First-principles data

## the gas-phase dissociation Cr(CO)5(SMe2)⁺ → Cr(CO)4(SMe2) + CO⁺
ωB97M-V//ωB97X-D3(BJ) results
remark: not checked against measurements; far from the other functionals; the double hybrid and the other functionals disagree
reaction energy for dissociation at 0 K: 8.81 eV

## gas-phase dissociation Co(acac)(C4H6)⁺ → Co(C4H6)⁺ + acac, acac: acetylacetonato, ligand: butadiene
ωB97M-V//ωB97X-D3(BJ) results
remark: not checked against measurements; a ground state's spin is unsure
reaction energy for dissociation at 0 K: 4.07 eV

## the gas-phase dissociation SbH2(OtBu)⁺ → SbH2 + OtBu⁺ (rearranged)
ωB97M-V//ωB97X-D3(BJ) results
remark: not checked against measurements; the ion is at best metastable
reaction energy for dissociation at 0 K: -0.11 eV

## the gas-phase dissociation Ti(NH2)(NMe2)2⁺ → Ti(NH2)(NMe2) + NMe2⁺ (rearranged)
ωB97M-V//ωB97X-D3(BJ) results
remark: not checked against measurements; a structure keeps a stray imaginary mode
reaction energy for dissociation at 0 K: 3.35 eV

## the gas-phase dissociation NbCl5(NMe3)⁻ → NbCl5⁻ + NMe3
ωB97M-V//ωB97X-D3(BJ) results
remark: not checked against measurements
reaction energy for dissociation at 0 K: 0.71 eV

## gas-phase dissociation SeCl(OtBu)⁺ → SeCl + OtBu⁺ (rearranged)
ωB97M-V//ωB97X-D3(BJ) results
remark: not checked against measurements; the ion is at best metastable
reaction energy for dissociation at 0 K: -0.19 eV

## gas-phase dissociation YCl3(py)⁺ → YCl2(py)⁺ (rearranged) + Cl, py: pyridine
ωB97M-V//ωB97X-D3(BJ) results
remark: not checked against measurements
reaction energy for dissociation at 0 K: 1.25 eV

## gas-phase dissociation Me2S⁺ → SMe⁺ (rearranged) + CH3, parent molecule: dimethyl sulfide
ωB97M-V//ωB97X-D3(BJ) results
remark: not checked against measurements
reaction energy for dissociation at 0 K: 2.40 eV